Calculations on an ordered alloy formed by replacing 1 out of every 8 Al atoms with Y in AlN in P6$_{3}$mc (wurtzite structure, neutral Al7YN8 cell of symmetry P3m1, in tension along [0001], other stresses relaxed) with DFT (r2SCAN) yield a true stress σ at a tensile strain of 13.8% of 30.0 GPa and a true stress σ at a tensile strain of 15% of 24.3 GPa.
Calculations on an ordered alloy formed by replacing 1 out of every 16 Si atoms with Ge in Si in Fd$\bar{3}$m (neutral Si15Ge cell of symmetry F-43m, in tension along [111], other stresses relaxed) with DFT (r2SCAN) yield a true stress σ at a tensile strain of 15% of 20.2 GPa, a true stress σ at a tensile strain of 17.5% of 20.9 GPa, a true stress σ at a tensile strain of 20% of 20.9 GPa and a true stress σ at a tensile strain of 22.5% of 20.0 GPa.
Calculations on an ordered alloy formed by replacing 1 out of every 8 In atoms with Sc in InP in F$\bar{4}$3m (neutral In7ScP8 cell of symmetry F-43m, in tension along [111], other stresses relaxed) with RPBE yield a true stress σ at a tensile strain of 1% of 0.85 GPa, a true stress σ at a tensile strain of 2.5% of 2.12 GPa, a true stress σ at a tensile strain of 5% of 4.16 GPa, a true stress σ at a tensile strain of 7.5% of 6.02 GPa, a true stress σ at a tensile strain of 10% of 7.57 GPa and a true stress σ at a tensile strain of 12.5% of 8.70 GPa.
With DFT (PBEsol), we obtain for Ge in Fd$\bar{3}$m (under a constant hydrostatic tension of 2 GPa, in tension along [100], other stresses relaxed, stress and strain counted from the hydrostatic state) a true stress σ at a tensile strain of 15% of 11.1 GPa, a true stress σ at a tensile strain of 17.5% of 12.3 GPa, a true stress σ at a tensile strain of 20% of 13.2 GPa, a true stress σ at a tensile strain of 22.5% of 13.9 GPa, a true stress σ at a tensile strain of 25% of 14.1 GPa and a true stress σ at a tensile strain of 27.5% of 13.7 GPa.